| crystal | symmetry | theory | density of states within about 0.2 eV of the Fermi level [states/eV per atom] |
|---|---|---|---|
| Au7Cu | Fm-3m | LDA (VWN) | 0.319 |